Calculated properties

G0W0@ωB97X-D3(BJ)//ωB97X-D3(BJ) gives gaseous GaMe2(NMe3) (name: dimethyl(trimethylamine)gallium) (remark: not checked against measurements) a binding energy of occupied level 1 (counted from the highest, with levels of like energy grouped) of 5.9 eV, a binding energy of occupied level 2 (counted from the highest, with levels of like energy grouped) of 8.8 eV, a binding energy of occupied level 3 (counted from the highest, with levels of like energy grouped) of 9.2 eV, a binding energy of occupied level 4 (counted from the highest, with levels of like energy grouped) of 10.0 eV, a binding energy of occupied level 5 (counted from the highest, with levels of like energy grouped) of 12.7 eV and a binding energy of occupied level 6 (counted from the highest, with levels of like energy grouped) of 13.0 eV. G0W0@ωB97X-D3(BJ)//ωB97X-D3(BJ) gives gaseous AuMe(NH3) (name: ammine(methyl)gold) (remark: not checked against measurements) a binding energy of occupied level 1 (counted from the highest, with levels of like energy grouped) of 8.3 eV, a binding energy of occupied level 2 (counted from the highest, with levels of like energy grouped) of 9.8 eV, a binding energy of occupied level 3 (counted from the highest, with levels of like energy grouped) of 10.3 eV, a binding energy of occupied level 4 (counted from the highest, with levels of like energy grouped) of 12.9 eV, a binding energy of occupied level 5 (counted from the highest, with levels of like energy grouped) of 14.5 eV and a binding energy of occupied level 6 (counted from the highest, with levels of like energy grouped) of 18.4 eV. G0W0@ωB97X-D3(BJ)//ωB97X-D3(BJ) predicts that gaseous SbOCl3 (name: trichlorooxoantimony) has a binding energy of occupied level 1 (counted from the highest, with levels of like energy grouped) of 11.2 eV. G0W0@ωB97X-D3(BJ)//ωB97X-D3(BJ) gives gaseous IrCl(PF3)2 (name: chlorobis(trifluorophosphine)iridium) (remark: not checked against measurements) a binding energy of occupied level 1 (counted from the highest, with levels of like energy grouped) of 9.2 eV, a binding energy of occupied level 2 (counted from the highest, with levels of like energy grouped) of 9.9 eV, a binding energy of occupied level 3 (counted from the highest, with levels of like energy grouped) of 10.4 eV, a binding energy of occupied level 4 (counted from the highest, with levels of like energy grouped) of 11.0 eV, a binding energy of occupied level 5 (counted from the highest, with levels of like energy grouped) of 11.6 eV and a binding energy of occupied level 6 (counted from the highest, with levels of like energy grouped) of 12.2 eV.